compound; functional; remark; gate dielectric density [g/cm3]; electronic dielectric constant of the gate insulator
Si0.9Tm0.1O1.95 gate dielectric on 4H-SiC; DFT (r2SCAN); a learned potential made the glass; 2.776; 2.235